Simulation summary

PBE0-D3(BJ)//ωB97X-D3(BJ) gives gaseous Co(NO) (name: nitrosylcobalt) (remark: not checked against measurements; a ground state's spin is unsure; lacks the spin-orbit correction; a species has a lower electronic state than the one used) an EA_vert of 0.71 eV.
CCSD(T)//ωB97X-D3(BJ) gives gaseous GeMeI (name: iodo(methyl)germanium) (remark: not checked against measurements; probably a little low, as the bonds to iodine come out too short) an EA_vert of 1.10 eV and a VDE (anion) of 1.38 eV.